Computed values

[r2SCAN+rVV10] one HCl molecule on free-standing graphene with a single-ring six-atom vacancy cluster edged by 6 C-H groups (one H per rim carbon), at the transition state for permeation: distance of its centre of mass from the sheet's mid-plane = 0.11 Å, lateral distance of its centre of mass from the defect's centre = 0.01 Å, acute angle between the line from the molecule's Cl to its H and the sheet's normal = 77 degrees, Bader charge of the molecule = 0.00 e, shortest distance from the molecule's H to the sheet's H = 1.75 Å, shortest distance from the molecule's Cl to the sheet's H = 2.10 Å
[r²SCAN] amorphous InGaZnO4 (cooled at 270 K/ps), Zn atom (with a share of the trapped electrons; neighbours O at 1.97, 2.13 and 2.17 Å; nearest metal In at 2.63 Å; 1.83 Å from the defect) at an O vacancy holding one H (charge -1; as H on metal; the missing O was bonded to 2 In, 1 Ga and 1 Zn; nearest metals Zn at 1.8 Å, In at 1.8 Å, Ga at 1.9 Å, In at 2.7 Å and Ga at 3.3 Å) (remark: not checked against measurements; a learned potential made the glass; it may ionize in a larger cell; metals trap two of the electrons, and in HSE06 such forms are almost never as stable as charge +1; includes a lasting rearrangement of the glass; without the cell's charged background, about 0.2 eV higher per unit of positive charge; with the core hole its sign may differ): initial-state Zn 1s binding-energy shift (relative to its element's mean in the defect-free film) = 0.52 eV, initial-state Zn 1s binding-energy shift (relative to the same atom without the defect) = 0.17 eV
[PBE0-D3(BJ)//ωB97X-D3(BJ)] the gas-phase ion-pair formation e⁻ + Te(CF3)2 → Te(CF3)⁻ + CF3⁺ + e⁻ (remark: not checked against measurements): thermochemical threshold energy at 0 K = 8.61 eV
[r2SCAN+rVV10//rev-vdW-DF2] reaction CN* → C* + N* on Hf/N-terminated HfN(100) (remark: the same calculation in rev-vdW-DF2 missed its lab check; the program warned about an electronic state; a much lower path may exist): activation barrier from the adsorbed reactant = 3.37 eV